DFT results

1. aqueous oxidation of the Si-H bond of Si(OSiH3)2(SiH3)-H (a cluster model of silicon's native oxide) by H2O2, stepwise oxidative pathway, 1 M etchant, 3 added explicit waters: ωB97M-V/C-PCM//B3LYP-D4 (remark: this method missed its lab check) maximum Gibbs energy rise from the reactants or any minimum to a later transition state at 25 °C 122.3 kJ mol⁻¹, per-bond log10 TST rate (rate in s⁻¹) for 1 M etchant at T = 25 °C -8.6
2. Ga–P bond cleavage in GaCl₂(H₂O)-PH₂ (a cluster model of GaP) by OH⁻ in aqueous solution, 3 additional explicit water molecules, 1 M etchant, hydrolysis: ωB97M-V/SMD//B3LYP-D4 (remark: this method missed its lab check; the metal has fewer neighbors than in many solids, so may react far more easily than its film; the metal may hold too few waters; ωB97M-V's barriers on metals are below measured ones) maximum Gibbs energy rise from the reactants or any minimum to a later transition state at 25 °C 107.7 kJ mol⁻¹, per-bond log10 TST rate (rate in s⁻¹) for 1 M etchant at T = 25 °C -6.1
3. aqueous cleavage of the Si-O bond of Si(CH3)(OH)2-OSiH3 (a cluster model of a low-k organosilicate) by HO2⁻ (keeping its O-O bond), explicit solvation by 3 further H2O, 1 mol dm⁻³ etchant, by an associative mechanism: r²SCAN-D4/SMD//B3LYP-D4 (remark: this method missed its lab check) maximum Gibbs energy rise from the reactants or any minimum to a later transition state at 25 °C 62.3 kJ mol⁻¹, per-bond log10 TST rate (rate in s⁻¹) for 1 M etchant at T = 25 °C 1.9
4. the aqueous cleavage of the Si-N bond of Si(OH)F2-NHSiH3 (a cluster model of silicon nitride) by F⁻, 3 further explicit waters, etchant at 1 mol/L, an alternative to the lowest path found, associative path: PBE0-D3(BJ)/SMD//B3LYP-D4 (remark: this method missed its lab check; ωB97M-V's Si-N barriers are far below those from measured etch rates) maximum Gibbs energy rise from the reactants or any minimum to a later transition state at 25 °C 56.0 kJ mol⁻¹
5. Sn–O bond cleavage in Sn(OH)₃-OSn(OH)₃ (a cluster model of SnO₂) by HF₂⁻ in aqueous solution, pathway with the entering group first bound to the metal, at 1 M etchant with 3 more explicit waters: r²SCAN-D4/SMD//B3LYP-D4 (remark: this method missed its lab check; the metal has fewer neighbors than in many solids, so may react far more easily than its film; the metal may hold too few waters; ωB97M-V's barriers on metals are below measured ones; forms with a further bridge, which can be much lower, were left out) maximum Gibbs energy rise from the reactants or any minimum to a later transition state at 25 °C 45.2 kJ mol⁻¹, per-bond log10 TST rate (rate in s⁻¹) for 1 M etchant at T = 25 °C 4.9
6. oxidation of the Si-Si linkage in Si(OH)₂F-SiH₃ (a molecular model of silicon) in aqueous media with H₂O₂ as the oxidant, stepwise oxidative pathway, 1 M etchant, 3 added explicit waters: ωB97M-V/SMD//B3LYP-D4 (remark: this method missed its lab check) maximum Gibbs energy rise from the reactants or any minimum to a later transition state at 25 °C 82.1 kJ mol⁻¹, per-bond log10 TST rate (rate in s⁻¹) for 1 M etchant at T = 25 °C -1.6, base-10 logarithm of the second-order rate constant per bond in L/(mol·s) from the Eyring equation at 25 °C and infinite dilution -1.6
7. aqueous Si(CH₂SiH₃)(OH)₂-NHSiH₃ + F⁻ reaction (Si–N cleavage, SiCN cluster model), explicit solvation by 3 further H2O, 1 mol dm⁻³ etchant, by an associative mechanism: ωB97M-V/C-PCM//B3LYP-D4 (remark: this method missed its lab check; ωB97M-V's Si-N barriers are far below those from measured etch rates) maximum Gibbs energy rise from the reactants or any minimum to a later transition state at 25 °C 75.3 kJ mol⁻¹, per-bond log10 TST rate (rate in s⁻¹) for 1 M etchant at T = 25 °C -0.4
8. aqueous cleavage of the Si-O bond of Si(CH3)-O at a corner of the cage Si4O6, whose other corners bear H (a cluster model of a low-k organosilicate) by water (helped by H3PO4), extra explicit waters: 3, etchant: 1 M, mechanism: associative, path: alternative to the lowest found: ωB97M-V/C-PCM//B3LYP-D4 (remark: this method missed its lab check) maximum Gibbs energy rise from the reactants or any minimum to a later transition state at 25 °C 88.4 kJ mol⁻¹
9. silicon nitride wet-etch step in which two HF molecules cleave the Si-N bond of the model cluster Si(NHSiH₃)₂F-NHSiH₃ in water, associative mechanism, not the lowest pathway located, 3 additional explicit waters, preformed etchant complex at 1 mol/L: r²SCAN-D4/SMD//B3LYP-D4 (remark: this method missed its lab check; ωB97M-V's Si-N barriers are far below those from measured etch rates) maximum Gibbs energy rise from the reactants or any minimum to a later transition state at 25 °C 46.0 kJ mol⁻¹
10. the aqueous oxidation of the Si-H bond of SiH2F-H by HO2⁻, 3 further explicit waters, etchant at 1 mol/L, multistep oxidation: PBE0-D3(BJ)/SMD//B3LYP-D4 (remark: this method missed its lab check) maximum Gibbs energy rise from the reactants or any minimum to a later transition state at 25 °C 54.8 kJ mol⁻¹, per-bond log10 TST rate (rate in s⁻¹) for 1 M etchant at T = 25 °C 3.2
11. cleavage of the Si–H bond in the SiH(SiH₃)₂–H cluster model of silicon by F⁻ in aqueous solution, explicit solvation by 4 further H2O, 1 mol dm⁻³ etchant, by an associative mechanism: r²SCAN-D4/SMD//B3LYP-D4 (remark: this method missed its lab check) maximum Gibbs energy rise from the reactants or any minimum to a later transition state at 25 °C 95.8 kJ mol⁻¹, per-bond log10 TST rate (rate in s⁻¹) for 1 M etchant at T = 25 °C -4.0
12. aqueous Si-Si bond oxidation with H₂O₂ as the oxidant in the SiH₂(OH)-Si(SiH₃)₂GeH₃ cluster used to model SiGe, stepwise oxidative pathway, 1 M etchant, 3 added explicit waters: ωB97M-V/C-PCM//B3LYP-D4 (remark: this method missed its lab check) maximum Gibbs energy rise from the reactants or any minimum to a later transition state at 25 °C 86.1 kJ mol⁻¹, per-bond log10 TST rate (rate in s⁻¹) for 1 M etchant at T = 25 °C -2.3
13. the aqueous cleavage of the Ge-Si bond of GeH2(OH)-SiH3 (a cluster model of SiGe) by F⁻, 3 further explicit waters, etchant at 1 mol/L, associative path: LC-ωPBE-D3(BJ)/SMD//B3LYP-D4 (remark: this method missed its lab check; ωB97M-V's barriers for Ge and SiGe are far above those from measured etch rates) maximum Gibbs energy rise from the reactants or any minimum to a later transition state at 25 °C 155.1 kJ mol⁻¹, per-bond log10 TST rate (rate in s⁻¹) for 1 M etchant at T = 25 °C -14.4
14. the aqueous cleavage of the Si-O bond of Si(OSiH3)2F-OSiH3 (a cluster model of SiO2) by water (helped by NH3), 3 further explicit waters, etchant at 1 mol/L, an alternative to the lowest path found, associative path: ωB97M-V/C-PCM//B3LYP-D4 (remark: this method missed its lab check) maximum Gibbs energy rise from the reactants or any minimum to a later transition state at 25 °C 60.9 kJ mol⁻¹
15. aqueous reaction Ge(OH)₃-OH + HCl (Ge-O bond cleavage), associative mechanism, not the lowest pathway located, 3 additional explicit waters, preformed etchant complex at 1 mol/L: PBE0-D3(BJ)/SMD//B3LYP-D4 (remark: this method missed its lab check) maximum Gibbs energy rise from the reactants or any minimum to a later transition state at 25 °C 27.4 kJ mol⁻¹
16. the aqueous cleavage of the Si-O bond of Si(OSiH3)F2-OSiH3 (a cluster model of SiO2) by H2O2 (keeping its O-O bond), 3 further explicit waters, etchant at 1 mol/L, an alternative to the lowest path found, associative path: ωB97M-V/C-PCM//B3LYP-D4 (remark: this method missed its lab check) maximum Gibbs energy rise from the reactants or any minimum to a later transition state at 25 °C 78.6 kJ mol⁻¹